PBEsol ΔSCF on r2SCAN+rVV10 geometries gives a surface Hf atom (bonded to 6 O, and to N of the adsorbate; 1.0 Å below the adsorbate-free surface's top heavy atom) beside intact adsorbed N2H4 on HfO2(001) (monoclinic, clean surface) (surface concentration Γ = 0.95 nm⁻²) (remark: its lab check passed, but had no case like this; the surface is metastable, as it has a lower form; its calibration, in a metal, may not carry over; less sure for a transition metal in a compound) an EB(Hf 4f7/2) (adsorbate-free surface E_vac = 0, calibrated to one experimental line) of 21.86 eV.